Computed values

## monoclinic MoB2O6 (Cm)
r²SCAN, of the electrons alone results
Δn: 0.168
real part of the refractive index: 1.825

## rhombohedral ordered Rb0.25Na0.75MgF3 (R3)
r2SCAN results
formation energy: -3.5 eV/atom

## monoclinic gallium aluminum sulfide (GaAlS3) (Cc)
r²SCAN+rVV10 results
magnetization M: 0.0 Bohr magnetons per atom

## La6YTh (P3m1)
r2SCAN results
calculated density: 6.66 g/cm3
cohesive energy (E_coh): 4.19 eV/atom

## monoclinic Ni2GeP5 (C2/m)
r²SCAN, from the Fermi surface results
⟨ħω_p⟩: 2.53 eV

## orthorhombic NaTi2Ni3Bi3 intermetallic (Imm2)
r2SCAN results
magnetization M: 0.0 Bohr magnetons per atom

## cubic barium platinum selenide (Ba4PtSe3) (Pm-3m)
r²SCAN+rVV10 results
calculated density: 5.81 g/cm3
formation energy ΔE_cp relative to the most competing phases: 54 meV per atom
cohesive energy (E_coh): 4.85 eV/atom

## OsIrAl2 (Fm-3m)
PBEsol results
formation energy: -0.7 eV/atom

## rhombohedral lanthanum iridium iodide (La2IrI) (R-3m), temperature: 1200
PET-MAD results
mean CLTE, 300 K to 1200 K (MD, universal potential): 16.0 10⁻⁶/K
thermal expansion anisotropy (max − min over the cell axes) from 300 K to 1200 K in MD with a universal interatomic potential: 4.7 10⁻⁶/K

## rhombohedral scandium iridium telluride (ScIrTe6) (R-3)
r2SCAN results
calculated density: 6.69 g/cm3
cohesive energy (E_coh): 3.50 eV/atom

## hexagonal strontium copper silicide (SrCuSi) (P63/mmc)
r2SCAN results
width of the transparency window above the lowest plasmon: 0.00 eV
hyperbolic bandwidth: 0.77 eV
C*: 7
color coordinate L*: 85
red–green coordinate a*: -4
colour coordinate b*: 6

## orthorhombic sodium gold bromide (NaAuBr2) (Pmmn)
an optimally tuned hybrid (PBE-based, with a spin-orbit correction) results
excess of the minimum direct energy gap over E_g as predicted by the optimally tuned hybrid: 0.30 eV

## orthorhombic ordered In0.2Al0.8Sb (Imm2)
HSE06 results
calculated bandgap energy: 1.6 eV

## rhombohedral RbSnBr3 (rubidium tin tribromide) (R3c)
r²SCAN+rVV10 results
calculated bandgap energy: 2.4 eV

## T-lanthanum copper oxide (I4/mmm)
r²SCAN+rVV10 results
formation energy: -2.9 eV/atom

## orthorhombic HgCuSeCl (Pbam)
r²SCAN+D4 results
calculated density: 6.67 g/cm3
formation energy ΔE_cp relative to the most competing phases: 10 meV per atom
experimental value: HgCuSeCl (orthorhombic): density 6.67 g/cm³ (X-ray density from lattice parameters, X-ray diffraction)